DFT results

ωB97M-V/C-PCM//B3LYP-D4 gives the aqueous cleavage of the Sn-O bond of Sn(OH)3-OSn(OH)3 (a cluster model of SnO2) by H3PO4 (1 further explicit water, etchant at 1 mol/L, an alternative to the lowest path found, a path on which the metal first binds the new group) (remark: this method missed its lab check; the metal has fewer neighbors than in many solids, so may react far more easily than its film; the metal may hold too few waters; ωB97M-V's barriers on metals are below measured ones; forms with a further bridge, which can be much lower, were left out) an effective activation Gibbs energy at 25 °C (maximum rise above the lowest preceding minimum, reactants included) of 71.0 kJ mol⁻¹.
PBE0-D3(BJ)/SMD//B3LYP-D4 gives the Ti–O bond-breaking step in the wet etching of TiO2 (modeled by the Ti(OH)3-OTi(OH)3 cluster) by CH3COOH(aq) (3 additional explicit waters, etchant concentration 1 mol/L, via initial coordination of the entering group to the metal) (remark: this method missed its lab check; rough, as its top isn't a saddle; B3LYP-D4 and ωB97M-V disagree, so the saddle may be misplaced; the metal has fewer neighbors than in many solids, so may react far more easily than its film; the metal may hold too few waters; ωB97M-V's barriers on metals are below measured ones; forms with a further bridge, which can be much lower, were left out) a maximum Gibbs energy rise from the reactants or any on- or off-path minimum to a later transition state at 25 °C of 47.2 kJ mol⁻¹ and a log10(k_Eyring/s⁻¹) per bond at 25 °C with 1 mol/L etchant of 4.5.
LC-ωPBE-D3(BJ)/SMD//B3LYP-D4 predicts that the aqueous cleavage of the Ge-Si bond of GeH2(OH)-SiH3 (a cluster model of SiGe) by HF2⁻ with NH4⁺ (3 further explicit waters, etchant at 1 mol/L, its parts already together, direct path with no adduct) (remark: this method missed its lab check; ωB97M-V's barriers for Ge and SiGe are far above those from measured etch rates) has an effective activation Gibbs energy at 25 °C (maximum rise above the lowest preceding minimum, reactants included) of 162.8 kJ mol⁻¹ and a log10 k (Eyring, per bond, k in s⁻¹, 25 °C, 1 M preassociated etchant) of -15.7.
PBE0-D3(BJ)/SMD//B3LYP-D4 gives the aqueous oxidation of the Si-Sb bond of SiH2(OH)-SbH2 (a cluster model of antimony-doped silicon) by peracetic acid with HF (3 additional explicit waters, 1 M preassociated etchant, alternative (not the lowest) path, multistep oxidation) (remark: this method missed its lab check; rough, as a constrained structure stands in for a saddle) an effective activation Gibbs energy at 25 °C (maximum rise above the lowest preceding minimum, reactants included) of 62.5 kJ mol⁻¹.
ωB97M-V/SMD//B3LYP-D4 predicts that the aqueous oxidation of the Si-Si bond of SiF3-SiH3 (a cluster model of silicon) by H2O2 with HF (3 further explicit waters, etchant at 1 mol/L, its parts already together, multistep oxidation) (remark: this method missed its lab check) has an effective activation Gibbs energy at 25 °C (maximum rise above the lowest preceding minimum, reactants included) of 65.3 kJ mol⁻¹ and a log10 k (Eyring, per bond, k in s⁻¹, 25 °C, 1 M preassociated etchant) of 1.3.
PBE0-D3(BJ)/SMD//B3LYP-D4 gives HF attack on the Si-O bond of the SiF3-OAl(OH)3⁻ cluster, a model of Al silicate, in water (with 3 extra explicit water molecules and 1 M etchant, via an associative route other than the lowest route identified) (remark: this method missed its lab check; the metal has fewer neighbors than in many solids, so may react far more easily than its film; the metal may hold too few waters; forms with a further bridge, which can be much lower, were left out) an effective activation Gibbs energy at 25 °C (maximum rise above the lowest preceding minimum, reactants included) of 37.9 kJ mol⁻¹.
r2SCAN-D4/SMD//B3LYP-D4 gives the breaking of the silicon–silicon bond in Si(OH)3-Si(SiH3)(GeH3)2 (a molecular model of SiGe) by the OH⁻ ion in water (1 M etchant, 3 more waters treated explicitly, associative channel) (remark: this method missed its lab check) an effective activation Gibbs energy at 25 °C (maximum rise above the lowest preceding minimum, reactants included) of 57.2 kJ mol⁻¹ and a log10(k_Eyring/s⁻¹) per bond at 25 °C with 1 mol/L etchant of 2.8.
LC-ωPBE-D3(BJ)/SMD//B3LYP-D4 predicts that hydrolysis of the Si–Ge bond in the SiGe cluster model SiF3-Ge(GeH3)3 by H2O in aqueous solution (3 additional explicit water molecules, pure water, associative mechanism) (remark: this method missed its lab check; ωB97M-V's barriers for Ge and SiGe are far above those from measured etch rates) has an effective activation Gibbs energy at 25 °C (maximum rise above the lowest preceding minimum, reactants included) of 97.3 kJ mol⁻¹ and a log10 of the Eyring rate constant per bond (s⁻¹) in pure water at 25 °C of -4.2.
ωB97M-V/SMD//B3LYP-D4 predicts that the cleavage of the Ge–O bond by HCl in water for the Ge(OH)-OGeOH cluster model of GeO (3 additional explicit water molecules, 1 M preassociated etchant, alternative associative pathway, not the lowest path found) (remark: this method missed its lab check; rough, as a constrained structure stands in for a saddle) has an effective activation Gibbs energy at 25 °C (maximum rise above the lowest preceding minimum, reactants included) of 23.7 kJ mol⁻¹.
ωB97M-V/C-PCM//B3LYP-D4 predicts that the aqueous oxidation of the Si-H bond of Si(OSiH3)2(SiH3)-H (a cluster model of silicon's native oxide) by peracetic acid with HF (stepwise oxidation mechanism, with 3 additional explicit waters, etchant as a preformed complex at 1 M) (remark: this method missed its lab check) has an effective activation Gibbs energy at 25 °C (maximum rise above the lowest preceding minimum, reactants included) of 112.6 kJ mol⁻¹ and a log10 k (Eyring, per bond, k in s⁻¹, 25 °C, 1 M preassociated etchant) of -6.9.
ωB97M-V/SMD//B3LYP-D4 predicts that Si–Si oxidation by HO2⁻(aq) in silicon modeled as the Si(SiH3)(OH)2-SiH3 cluster (1 further explicit water, etchant at 1 mol/L, an alternative to the lowest path found, multistep oxidation) (remark: this method missed its lab check; with so few waters the barrier may be far off) has an effective activation Gibbs energy at 25 °C (maximum rise above the lowest preceding minimum, reactants included) of 30.7 kJ mol⁻¹.
ωB97M-V/SMD//B3LYP-D4 predicts that the cleavage of the Si–Ge bond by HF in water for the Si(OH)F2-GeH3 cluster model of SiGe (1 M etchant, 3 more waters treated explicitly, associative channel) (remark: this method missed its lab check; ωB97M-V's barriers for Ge and SiGe are far above those from measured etch rates) has an effective activation Gibbs energy at 25 °C (maximum rise above the lowest preceding minimum, reactants included) of 72.4 kJ mol⁻¹, a log10(k_Eyring/s⁻¹) per bond at 25 °C with 1 mol/L etchant of 0.1 and a log k_2 (Eyring, per bond, k_2 in M⁻¹ s⁻¹, 25 °C, infinite dilution) of 0.1.